Simulation summary

According to DFT (PBEsol), Ba2MgAu [R3m] has a formation energy of -0.37 eV/atom. According to DFT (LDA), Ag3Cu2Al3 [R3m] has a density of states within about 0.2 eV of the Fermi level of 0.283 states/eV per atom. According to DFT (r2SCAN), a neutral Pd-on-Au antisite (Pd_{Au}) in Pd2AuBi4 [R-3m] (28-atom simulation cell) has a density of states within about 0.4 eV of the Fermi level of 0.437 states/eV per atom. According to hybrid DFT (HSE06), Te-site S (S_{Te}) in Sc2TeSe [R3m] (1/7 substitution) has a substitution energy of -0.78 eV. At the DFT (r2SCAN) level, V4CoNi4 [I4/mmm] shows a volume of 11.5 Å³/atom. According to N12, La3FeGa3Ge2 [P-62m] has a density of states within about 0.2 eV of the Fermi level of 0.581 states/eV per atom. At the DFT (PBEsol) level, a neutral In-site vacancy (V_{In}) (site 4 of 7) in In7GaP7As [Pm] (32-site supercell, all Δμ = 0 relative to the elemental phases) shows a formation energy of 3.47 eV. According to DFT (r2SCAN), the (11-20) surface of NiF3 [R-3] (7.2 Å film) has an electron affinity of 8.75 eV. At the DFT (LDA) level, a neutral O vacancy (site 2 of 5) in Y6TaNbO14 [C2/m] (44-atom cell, from the pure elements) (remark: doubtful: it includes the strain energy of another functional's geometry) shows a formation energy of 6.00 eV. According to r²SCAN+SOC, MgRuGa [Amm2] has a density of states within about 0.2 eV of the Fermi level of 0.347 states/eV per atom. At the WC level, CaV2O6 [C2/c] (remark: doubtful) shows a hole mass (harmonic mean over directions) of 3.229 m_e. At the hybrid DFT (HSE06) level, Nb8RuAl3C4 [Imm2] shows a formation energy of -0.62 eV/atom. At the TASK level, a sheet of Au2BrI [P42cm] (1 layer) shows an electron effective mass of 1.36 m_e. At the HISS level, the (110) surface of MgLa2Y [P4mm] (5.2 Å film) shows a work function of 2.79 eV. At the DFT (PBEsol) level, a neutral Ti vacancy in Zr2TiMoC4 [C2/m] (32-atom cell) shows a density of states within about 0.4 eV of the Fermi level of 0.281 states/eV per atom. At the DFT (r2SCAN) level, Pd substituting for Au in B11 TiAu [P4/nmm] (1 in 16) shows a density of states within about 0.4 eV of the Fermi level of 0.547 states/eV per atom. At the DFT (PBEsol) level, a neutral H interstitial in Sr3CuSn3 [P-1] (28-atom cell, from the pure elements) shows a formation energy of -0.09 eV. At the r²SCAN+rVV10+SOC level, the (11-20) surface of NiTe [R3m] (10.3 Å film) shows a density of states within about 0.2 eV of the Fermi level of 0.525 states/eV per atom. According to GAM, Au2Al [Fmmm] has a volume of 17.1 Å³/atom. According to WC, Rb5ClI4 [Immm] (remark: doubtful: it includes the strain energy of another functional's geometry) has a formation energy of -1.88 eV/atom. According to DFT (r2SCAN), a neutral Rb vacancy in Rb2TeO2F4 [I4/m] (36-atom cell) has a net spin moment of the cell of 1 μB and a largest spin moment on one atom of 0.146 μB. At the DFT (PBEsol) level, Au-site Cu (Cu_{Au}) in HfAuIn [Cmcm] (1/10 substitution) shows a substitution energy of 0.87 eV. At the hybrid DFT (HSE06) level, Ta4AlS8 [F-43m] shows a formation energy of -1.18 eV/atom. At the hybrid DFT (HSE06) level, a neutral Se-on-Te antisite in Cu2HgSnSe2Te2 [Fmm2] (32-atom cell, from the pure elements) (remark: doubtful: it includes the strain energy of another functional's geometry) shows a formation energy of -0.26 eV.